First-principles data

When a surface Ga atom (bonded to 5 O; 4.4 Å below the adsorbate-free surface's top heavy atom) beside intact adsorbed TiCl4 on amorphous InGaZnO4 with 6.9 OH per nm² (coverage 0.86 per nm²) is calculated with r2SCAN ΔSCF on r2SCAN+rVV10 geometries (remark: its lab check passed, but had no case like this; one small patch, and a learned potential made the glass; the surface is metastable, as it has a lower form; a bond of the surface opens), the Ga 2p3/2 chemical shift referenced to the substrate's own Ga 2p3/2 line is 0.39 eV, the Ga 2p3/2 initial-state shift vs. the substrate line is 0.25 eV and the Ga 2p3/2 final-state shift vs. the substrate line is 0.14 eV.